formula	case	theory	remark	isotropic part of the ¹H hyperfine tensor [MHz]	¹H hyperfine interaction along the principal axis of weakest coupling [MHz]	principal hyperfine parameter A<sub>ii</sub> of ¹H (second largest in magnitude) [MHz]	¹H hyperfine interaction along the principal axis of strongest coupling [MHz]
a-InGaZnO<sub>4</sub> (low density, 5.53 g/cc)	H atom (neighbours Ga at 1.54 Å (which has 3 O); nearest O at 2.76 and 2.80 Å) at an O vacancy holding one H (charge 0; as H on metal; the missing O was bonded to 3 In and 1 Ga; nearest metals Ga at 1.9 Å, In at 2.6 Å, In at 2.6 Å, In at 3.2 Å and Ga at 3.2 Å)	DFT-r2SCAN	not checked against measurements; a learned potential made the glass; this form is never the stable one in HSE06	22.6	20.8	21.1	25.8